Computed values

Formula  Symmetry  System  Functional  Remark  Isotropic ¹¹⁵In hyperfine coupling a [MHz]  Axial ¹¹⁵In hyperfine coupling b (A∥ = a + 2b) [MHz]
bixbyite In2O3  Ia-3  Mg on In's site next to Mo on In's site, charge +1, spin 1/2, on the In site with 6 O at a mean 2.18 Å and the In site with 6 O at a mean 2.19 Å, about C1 symmetry, nucleus: In with 6 O at 2.12 to 2.29 Å, 3.34 Å from the atom with the most spin  r²SCAN on HSE06 geometries  the isotropic part lacks core polarization  319  5.78